Computed values

DFT-HSE06 predicts that NbMo15 (Pm-3m) has a V/N of 16 Å³/atom.